MgZnC in P4/mmm, tetragonal, superlattice, 4/4 stacking / PET-OMat-S (machine-learned potential) / average volume per atom: 12.6 Å^3/atom
LaCmBr<sub>6</sub> in P-6, hexagonal / GGA-PBEsol / average volume per atom: 29.3 Å^3/atom
Ag<sub>2</sub>ScAlO<sub>4</sub> in P2/m, monoclinic, superlattice, 1/1 stacking / HSE / calculated electronic band gap: 3.00 eV
BaAg<sub>2</sub>Al in Cmcm, orthorhombic / GGA-PBEsol / heat of formation: -0.21 eV/atom
Na<sub>2</sub>ZnFeF<sub>6</sub> in C2/m, monoclinic, superlattice, 1/1 stacking / r²SCAN / net magnetic moment μ: 0.40 Bohr magnetons per atom
Ni4AlGaSi2Ge4 in P1, 1 + 1 superlattice / GGA-PBEsol / average volume per atom: 13.8 Å^3/atom
In<sub>4</sub>SbAs<sub>2</sub>P in Pm, monoclinic, superlattice, 2/2 stacking / PET-OMat-S (machine-learned potential) / heat of formation: -0.18 eV/atom
Ni<sub>2</sub>GaSnAl in P2/m, monoclinic, superlattice, 1/1 stacking / WC / D(E) averaged from about 0.4 eV below to about 0.4 eV above E<sub>F</sub>: 0.260 states/eV per atom
CrB in Cmcm / r²SCAN / heat of formation: -0.39 eV/atom; vs observed: formation enthalpy = -75.4 kJ/mol, or -0.391 eV/atom (orthorhombic)
HfIr in P4/mmm / r²SCAN / heat of formation: -1.01 eV/atom; vs observed: HfIr (phase not stated): formation enthalpy = -196.1 kJ/mol (crystal structure not reported)
MgSiN<sub>2</sub> in Cm, monoclinic / GGA-PBEsol (remark: doubtful) / average electron effective mass: 0.49 mₑ
Sr<sub>2</sub>CdSi in Amm2, orthorhombic / GGA-PBEsol / optical reflectance for 589 nm light: 42.08 % / 589 nm refractive index: 2.538 / imaginary part of the refractive index at 589 nm: 2.238 / 193 nm refractive index: 0.914 / imaginary part of the refractive index at 193 nm: 1.527
Ca2SnPbAsP in P4mm, 1 + 1 superlattice / mBEEF / D(E) averaged from about 0.4 eV below to about 0.4 eV above E<sub>F</sub>: 0.220 states/eV per atom
LuGe in Cmcm, orthorhombic / HSEsol+SOC / calculated electronic band gap: 0.00 eV
InSb<sub>2</sub>Te<sub>4</sub>, atomically thin sheet, bilayer, parallel stacking, Te over Sb / r²SCAN+D3(BJ) (remark: doubtful) / D(E) averaged from about 0.2 eV below to about 0.2 eV above E<sub>F</sub>: 0.462 states/eV per atom
RbHTe in P2<sub>1</sub>/m, monoclinic / LDA / orientationally averaged effective hole mass (harmonic average): 0.672 mₑ